First-principles data

formula; system; functional; remark; overall energy barrier including desorption (largest rise from any state to a later one) [eV]
hydroxylated α-Al2O3 substrate, (0001) face, bridging OH site density 15.3 nm⁻²; reaction O-H* + SiMe3(OMe) → O-SiMe3* + MeOH (first ligand exchange), lateral cell area of 1.37 nm²; r²SCAN+rVV10; "this method missed its lab check on barriers; the path ends above the lowest product, and the step's own rise may be far lower"; 2.31
α-cristobalite SiO2(101) with 4.9 single Si-OH groups per nm²; "reaction O-AlMeCl* + H2O + H2O → O-AlCl(OH)* + CH4 + H2O (co-reactant's ligand exchange; following O-H* + AlMe2Cl → O-AlMeCl* + CH4; the grafted Al is bonded to one O and one OH of the surface), lateral cell area of 1.63 nm²"; r²SCAN+rVV10; "this method missed its lab check on barriers; the path ends above the lowest product, and the step's own rise may be far lower"; 1.75